DFT results

With r²SCAN, we obtain for an interstitial oxygen atom at the commensurate interface between tetragonal WSi<sub>2</sub>(110) and the Ta-terminated (0001) surface of WC-type TaN (one solute atom per 0.71 nm², with TaN strained 3.1% and 2.3% to fit a 4:9 surface-cell match at 0.2° rotation) (remark: not checked against measurements; an idealized interface, with no sites tried inside the TaN; the host has moments that may be an artifact; the conductor would break within itself first) a fracture-surface segregation energy of an interstitial solute relative to bulk WSi<sub>2</sub>, solute on the WSi<sub>2</sub> side (negative if bound) of -4.95 eV.